| crystal | symmetry | method | result |
|---|---|---|---|
| ScMgAgIn | F4̄3m, no. 216 | DFT-r2SCAN | reflectivity at 450 nm 45 %; reflectivity at 550 nm 42 %; reflectivity at 633 nm 49 %; reflectivity at 650 nm 50 % |
| CaGeBr | R-3m | r2SCAN+rVV10 shifted to the HSE06 gap | calculated absorption edge offset above Eg 0.82 eV; optical absorption edge at 10 μm⁻¹ (direct transitions only) 1.96 eV; direct-transition absorption coefficient α(589 nm) 13 per μm; ideal solar cell efficiency for a 0.5 μm thick absorber with direct absorption only 13.9 % |
| NiPd₃O₆ | Cmmm, no. 65 | r2SCAN+U | effective mass of holes in the c direction 0.51 m0; hole effective mass along a 15 m0; b-axis hole mass mh,b 18 m0 |
| YAg(CO₃)₂ | C2/c, no. 15 | DFT-r2SCAN | ⟨V_Bader⟩(Ag) 21.1 Å³; ⟨V_Bader⟩(Y) 12.1 Å³; ⟨V_Bader⟩(C) 2.9 Å³; ⟨V_Bader⟩(O) 14.0 Å³ |
| TaNbCo | Fmmm, no. 69 | DFT-r2SCAN | Im ε_inter at ħω = 0.5 eV 110; Im ε_inter at ħω = 0.75 eV 69; Im ε_inter at ħω = 1 eV 54; Im ε_inter at ħω = 1.25 eV 47; Im ε_inter at ħω = 1.5 eV 42; Im ε_inter at ħω = 2 eV 29 |
| MnFeIrAl | F4̄3m, no. 216 | DFT-r2SCAN | ⟨V_Bader⟩(Mn) 10.1 Å³; ⟨V_Bader⟩(Fe) 13.1 Å³; ⟨V_Bader⟩(Ir) 24.1 Å³; ⟨V_Bader⟩(Al) 5.4 Å³ |
| Pt₅Ga₂ | Pnma, no. 62 | DFT-r2SCAN | ⟨V_Bader⟩(Pt) 17.0 Å³; ⟨V_Bader⟩(Ga) 9.9 Å³ |
| Mo₂Fe₃Ge | R3̄m, no. 166 | DFT-r2SCAN | cell volume per atom 13.2 Å3/atom |
| FeCo₅ | Cmmm, no. 65 | DFT-r2SCAN | Drude plasma energy ħΩ_p 7.02 eV; square root of the mean-square Fermi velocity 6.11 ×10⁵ m/s; ρ0λ product 7.70 ×10⁻¹⁶ Ω m²; smallest principal plasma frequency 6.82 eV; Drude plasma energy (maximum over directions) 7.13 eV; resistivity–mean free path product along the best axis 7.10 ×10⁻¹⁶ Ω m² |
| MgNbRuAl | F4̄3m, no. 216 | r2SCAN with spin–orbit coupling | SOC-induced valence-band spin splitting 18 meV; magnitude of the conduction-band spin splitting 0.00 meV; SOC-induced spin-splitting parameter α (conduction band) 0.06 eV Å |
| Y₆Ge₂BiTe₃ | C2/m, no. 12 | r2SCAN+rVV10 | distance between the nearest yttrium and germanium atoms 2.85 Å; distance between the nearest yttrium and bismuth atoms 3.05 Å; distance between the nearest yttrium and tellurium atoms 3.07 Å |
| Y5Sc4Ir4 | I4/m | DFT-r2SCAN | Im ε_inter at ħω = 0.5 eV 68; Im ε_inter at ħω = 0.75 eV 44; Im ε_inter at ħω = 1 eV 28; Im ε_inter at ħω = 1.25 eV 24; Im ε_inter at ħω = 1.5 eV 22; Im ε_inter at ħω = 2 eV 15 |
| BaMg₁₃ | Fm3̄c, no. 226 | DFT-r2SCAN | D(EF) 0.29 per eV per atom |
| Rb2KScF6 | I4/m | r2SCAN shifted to the HSE06 gap | optical absorption edge at 1 μm⁻¹ (direct transitions only) 9.02 eV; calculated absorption edge offset above Eg 0.20 eV; optical absorption edge at 10 μm⁻¹ (direct transitions only) 9.43 eV; direct-transition absorption coefficient α(589 nm) 0.00 per μm; ideal solar cell efficiency for a 0.5 μm thick absorber with direct absorption only 0.0 % |
| Ag₂CuP₄O₁₂ | C2/c, no. 15 | DFT-HSE06 | calculated minimum direct band gap 3.40 eV |
| Mg2Co3Ge | P63/mmc | DFT-r2SCAN | logarithmic volume derivative of the magnetic moment 0.73; K 121 GPa |
| C₁₈H₁₄F₄I₂N₄ | C2/m, no. 12 | DFT-HSE06 | calculated minimum direct band gap 3.78 eV; calculated energy gap including spin-orbit interaction 3.55 eV; calculated lowest direct energy gap with spin–orbit effects 3.68 eV |
| WOI₂Br₂ | C2/m, no. 12 | r2SCAN+rVV10 | B/G 1.62; speed of longitudinal sound waves 3.01 km s⁻¹; transverse wave speed cT 1.75 km s⁻¹; Debye sound velocity vD 1.94 km s⁻¹; Debye temperature TD 190 K; amorphous limit of the lattice thermal conductivity 0.39 W/m-K |
| LaAuAl | P6̄m2, no. 187 | DFT-r2SCAN | heat of formation -0.79 eV/atom |
| Mg₅Ni₆Ge | Immm, no. 71 | DFT-r2SCAN | dip position in the reflection spectrum 410 nm; reflectance R(λ_dip) 41 % |
| Fe₂Sn(PO₄)₃ | R3̄c, no. 167 | r2SCAN+U | elastic shear modulus 55.3 GPa; Young's modulus of elasticity 146 GPa; Poisson ratio (ν) 0.32; theoretical density 3.75 g/cm3; K 134 GPa; elastic anisotropy index Aᵁ 0.11 |
| Ca₂YGaO | P4/mmm, no. 123 | DFT-r2SCAN | elastic shear modulus 56.7 GPa; Young's modulus of elasticity 134 GPa; Poisson ratio (ν) 0.18; theoretical density 4.01 g/cm3; K 69.5 GPa; elastic anisotropy index Aᵁ 0.05 |
| Cr2NiIr9 | P4/mmm | DFT-r2SCAN | magnetization 0.11 T; spin polarization at EF 18 % |
| LaNiO₃ | P4/mbm, no. 127 | DFT-HSE06 | magnitude of the largest Ni magnetic moment within atomic spheres 1.18 μB |